First-principles data

We ran HSE06@PBE on the (11-20) trigonal ordered ZnSe0.5Te0.5 surface [P3m1] (film thickness 4.1 Å) and found that its calculated band gap is 3.61 eV. Experimentally, bulk ZnSe0.5Te0.5 (alloy, F-43m) has a band gap of 2.12 eV.
When Sc3AlGaN5 [Imm2] is calculated with HSE06+D3(BJ)-ATM, the calculated band gap is 1.96 eV.
We ran GW (G₀W₀@PBE) on 3C-SiC [F-43m] and found that its calculated band gap is 2.21 eV. When SiC (F-43m) is measured, the band gap is 2.2 eV (3C, bulk).
When MgZr [R-3m] is calculated with optB88-vdW (remark: doubtful: it includes the strain energy of another functional's geometry), the formation energy from the elements is 0.06 eV per atom.